First-principles data

monoclinic ZrO2, W_Zr defect, 0 charge state, S = 1, near-C1 symmetry by HSE06 → total spin population on the O atoms 0.41 electrons, total spin population on the W atoms 1.51 electrons, total spin population on the Zr atoms 0.08 electrons
rutile TiO2 in P42/mnm, Ta on Ti's site, charge 0, spin 1/2, about C2v symmetry by DD-PBE0 on HSE06 geometries (remark: the defect's images may have set the spin's place) → total spin population on the O atoms 0.03 electrons, total spin population on the Ta atoms 0.00 electrons, total spin population on the Ti atoms 0.97 electrons
rutile SnO2 in P42/mnm, no. 136, Zn_Sn defect, spin-3/2 center with charge +1, near-Cs symmetry by PBEsol on HSE06 geometries (remark: a lower, rearranged state exists; not a gapped ground state in this method) → total spin population on the O atoms 3.01 electrons, total spin population on the Sn atoms -0.06 electrons, total spin population on the Zn atoms 0.06 electrons